{"compound": "La₃TaO₇(001) on CsH(110)", "method": "r2SCAN+rVV10", "work of separation [J/m²]": 0.825, "shortest distance across [Å]": 1.89, "interface dipole [eV]": 1.13}
{"compound": "Sn(100) on TaIr₃(100)", "method": "r2SCAN+rVV10", "work of separation [J/m²]": 3.82, "shortest distance across [Å]": 2.66, "contact potential [eV]": -0.943}